cubic scandium nitride (F-43m), lattice fixed to that of InN by HSE06 hybrid DFT => calculated bandgap energy 3.60 eV [measured: unstrained ScN (Fm-3m): band gap 0.9 eV]
rhombohedral Hg1 Mg1 S2 (R3m) by GW (G0W0@PBEsol) => calculated bandgap energy 1.48 eV
trigonal Cl6 In1 Li1 Tl2 (P-3m1) by HSE06@PBE => calculated bandgap energy 4.85 eV
Sn2PtS4Se2, sheet, -0.8% biaxial strain in its plane by HSE06@PBE => calculated bandgap energy 2.09 eV